First-principles data

According to PBEsol + Landauer transport, Si at the Σ5 (310)[001] symmetric tilt grain boundary in fcc Rh (substituting for Rh, 1.09 solute atoms per nm²) (remark: the same calculation in r2SCAN missed its lab check on pure metals' clean boundaries; may not be converged) has a ΔγGB (specific resistance change from the clean GB) of 0.003 fΩ m², a RA of 0.546 fΩ m², a mean probability of electron backscattering at the interface of 56.2 % and a Landauer conductance per unit cross-sectional area of 1.030 ×10¹⁵ S/m².
According to PBEsol + Landauer transport, interstitial N at the Σ7 (321)[-111] symmetric tilt grain boundary in CsCl-type RuAl (1.0 solute atoms per nm²) (remark: the same calculation in r2SCAN missed its lab check on pure metals' clean boundaries; may not be converged) has a ΔγGB (specific resistance change from the clean GB) of -0.030 fΩ m², a RA of 1.04 fΩ m², a mean probability of electron backscattering at the interface of 58.7 % and a Landauer conductance per unit cross-sectional area of 0.5647 ×10¹⁵ S/m².
According to PBEsol + Landauer transport, Si at the Σ3 (112)[1-10] symmetric tilt grain boundary (coherent twin) in bcc Mo (substituting for Mo, 8.22 solute atoms per nm²) (remark: the same calculation in r2SCAN missed its lab check on pure metals' clean boundaries; may not be converged) has a ΔγGB (specific resistance change from the clean GB) of 0.556 fΩ m², a RA of 1.20 fΩ m², a mean probability of electron backscattering at the interface of 59.9 % and a Landauer conductance per unit cross-sectional area of 0.4974 ×10¹⁵ S/m².
At the r²SCAN + Landauer transport level, C at the (11-21)[1-100] symmetric tilt grain boundary in hcp Ru (interstitial, 2.39 solute atoms per nm²) (remark: this method missed its lab check on pure metals' clean boundaries) shows a ΔγGB (specific resistance change from the clean GB) of 0.145 fΩ m², a RA of 0.541 fΩ m², a mean probability of electron backscattering at the interface of 45.9 % and a Landauer conductance per unit cross-sectional area of 0.8481 ×10¹⁵ S/m².
According to r²SCAN + Landauer transport, silicon occupying nickel sites at a Σ7 (321)/[-111] symmetrical tilt boundary in NiAl with the CsCl structure (3.26 solute atoms per nm²) (remark: this method missed its lab check on pure metals' clean boundaries; the solute changed the boundary's structure; may not be converged) has a ΔγGB (specific resistance change from the clean GB) of 0.205 fΩ m², a RA of 0.944 fΩ m², a mean probability of electron backscattering at the interface of 49.7 % and a Landauer conductance per unit cross-sectional area of 0.5262 ×10¹⁵ S/m².
At the r²SCAN + Landauer transport level, Mn at the Σ13 (431)[-111] symmetric tilt grain boundary in fcc Cu (substituting for Cu, 3.07 solute atoms per nm²) (remark: this method missed its lab check on pure metals' clean boundaries; the functionals differ widely on the added resistance; what a magnetic solute adds depends strongly on the functional; may not be converged) shows a ΔγGB (specific resistance change from the clean GB) of 0.042 fΩ m², a RA of 0.184 fΩ m², a mean probability of electron backscattering at the interface of 17.5 % and a Landauer conductance per unit cross-sectional area of 0.9538 ×10¹⁵ S/m².